compound	space group	method	magnetic moment [μB per atom]
strontium calcium oxide Sr₄CaO₅	I4/m	HSE06	0.0